Calculations on the reaction Ta-N + H2S → Ta-SH + H-N of one molecule with one Ta-N bond in amorphous Ta3N5 (at one 2.01 Å bond picked for a low transition state and as typical, with the attacked Ta bonded to 5 N, and the leaving N to 3 Ta at angles of 101° and 141° to the bond, in the product) with r²SCAN+rVV10 (remark: a learned potential made the glass; other bonds change too; the molecule falls apart with no barrier; the attacked bond doesn't fully break) yield a Ta–N distance (attacked atom to leaving atom) of 2.17 Å, a Ta–S_mol distance at the attacked Ta of 2.58 Å, an internuclear distance r from the transferred H to the S of the attacking molecule of 2.44 Å and a distance d(N–H) between the leaving and transferred atoms of 1.03 Å.